Calculated properties

compound & symmetry & case & theory & remark & energy of substitution [eV] \\
\hline
HfTi3C3N & R3m, rhombohedral & substitutional Na on the Hf site, substitution level 1/4 & DFT (PBEsol) & - & 5.4 \\
TaIr3Al2 & P4/mmm & Ga substituting for Al, 1 in 8 & DFT (r2SCAN) & - & 1.2 \\
H3Sn2PCO3Cl2 & P-1 & Ge substituting for P, 1 in 4 & hybrid DFT (HSE06) & doubtful: it includes the strain energy of another functional's geometry & 3.9 \\
LaZnSi & P-6m2, hexagonal & substitutional Ag on the Zn site, substitution level 1/8 & OFR2 & doubtful: it includes the strain energy of another functional's geometry & 0.4 \\